DFT results

At the PBEsol level, ZrTiSiGe (space group Pmm2) (-1.5% uniaxial strain along [100]) shows a maximum distance from Ge to its first-shell neighbors of 3.010 Å and an average lateral strain of 0.496 %.
At the PBE level, potassium gallium selenide (K3GaSe3) (space group #14) (-3% (010) biaxial strain) shows an electron band mass of 0.30 mₑ.